According to r²SCAN, AgBTe2 [C2/m] has an energy of formation of 0.07 eV per atom.